Calculated properties

Zr$_4$CuN$_2$ (P2$_1$/m, No. 11) by N12 => electronic DOS in a window of about ±0.4 eV centered on the Fermi energy 0.529 states/eV per atom
Y3O (R-3c), Cl substituting for O, 1 in 8 by r²SCAN => electronic DOS in a window of about ±0.4 eV centered on the Fermi energy 1.010 states/eV per atom
Co5Ge3 (Cmmm) by DFT-LDA => electronic DOS in a window of about ±0.4 eV centered on the Fermi energy 0.896 states/eV per atom, spin polarization near E$_F$ -13.34 %, largest on-site spin moment 0.464 μ_B
PtIn2 (Fm-3m), Re substituting for In, 1 in 16 by GGA-PBEsol => electronic DOS in a window of about ±0.4 eV centered on the Fermi energy 0.482 states/eV per atom
W$_4$Cr$_5$ (I4/mmm, No. 139), neutral chromium monovacancy (14-fold site), 27-atom cell by GGA-PBEsol => electronic DOS in a window of about ±0.4 eV centered on the Fermi energy 0.748 states/eV per atom
Zr$_5$Ru (P4/mmm, No. 123), neutral ruthenium monovacancy, 24-atom cell by HSE (remark: doubtful: the average over energy may be far from the value at the Fermi level itself, and can even change the other way) => electronic DOS in a window of about ±0.4 eV centered on the Fermi energy 0.910 states/eV per atom
Au$_7$GaSn$_2$Sb$_2$ (I4/mmm, No. 139) by GGA-PBEsol => electronic DOS in a window of about ±0.4 eV centered on the Fermi energy 0.447 states/eV per atom
BaW$_4$O$_{12}$ (Im$\bar{3}$m, No. 229) by HISS => electronic DOS in a window of about ±0.4 eV centered on the Fermi energy 0.142 states/eV per atom
Ta$_3$Ir$_5$ (Cmmm, No. 65), neutral iridium antisite on the tantalum site (next to 10 Ir and 2 Ta), 32-atom cell by HSE => electronic DOS in a window of about ±0.4 eV centered on the Fermi energy 0.438 states/eV per atom
Ca$_2$Cu$_3$NiAs$_4$ (P$\bar{4}$m2, No. 115), neutral copper monovacancy (5-fold site), 30-atom cell by r²SCAN+SOC => electronic DOS in a window of about ±0.4 eV centered on the Fermi energy 0.413 states/eV per atom
ScZrSnC (P-3m1) by GGA-PBEsol => electronic DOS in a window of about ±0.4 eV centered on the Fermi energy 0.388 states/eV per atom
Ti$_4$IrRh (P4/mmm, No. 123) by DFT-LDA => electronic DOS in a window of about ±0.4 eV centered on the Fermi energy 0.622 states/eV per atom